1. ZrTiSi in P31m, Ga dopant on a Si site (next to 6 Ti and 3 Zr), substitution level 1/9: r2SCAN lattice constant a 7.057 Å, lattice parameter c 3.697 Å, average bond length at the dopant site (9 nearest neighbors) 2.680 Å, change in cell volume per atom 0.591 %
2. (10-10) Nb10Ge7 surface in P-31m, t_film = 13.4 Å: HSE12s (remark: doubtful: it includes the strain energy of another functional's geometry) surface formation energy 2.14 J/m²
3. La2MnAu3Ge4 in P-4m2, neutral Ge-on-Au antisite (4-fold site), vs. pure elements, 30 atoms/cell: vdW-DF-C09 (remark: doubtful: it includes the strain energy of another functional's geometry) ΔE_f 1.08 eV
4. Pd3In in Pm-3m, Pb dopant on a Pd site, substitution level 1/24: TM (remark: doubtful: it includes the strain energy of another functional's geometry) ΔE_sub -0.27 eV
5. (100) LaCoN3 surface in P-1, t_film = 4.0 Å: LDA+U (remark: doubtful: it includes the strain energy of another functional's geometry) surface formation energy 0.65 J/m²
6. 211 MAX phase vanadium aluminium carbide, neutral C-on-Al antisite, vs. pure elements, 32 atoms/cell: r2SCAN ΔE_f 4.45 eV
7. YPd2Al in P6_3/mmc, neutral Al-on-Y antisite, vs. pure elements, 32 atoms/cell: r2SCAN ΔE_f 1.56 eV
8. Pt5PdCu6 in P2/m: r²SCAN+D3(BJ)-ATM volume per atom 13.4 Å^3/atom
9. Mg2IrCuO6 in R3, Ni substituting for Cu, 1 in 4: AM05 (remark: doubtful: it includes the strain energy of another functional's geometry) ΔE_sub -0.58 eV
10. La8SbP3Te4 in R-3m: r2SCAN electronic density of states near the Fermi level (within about 0.4 eV) 0.418 states/eV per atom
11. V4AuAlB2 in Amm2: vdW-DF3-opt1 theoretical band-gap energy 0.00 eV
12. HfCu8In3 in Cm, Sn dopant on an In site (next to 12 Cu, 3 Hf and 1 In), substitution level 1/9: PET-OMAD-S (machine-learned potential) ΔE_sub 0.14 eV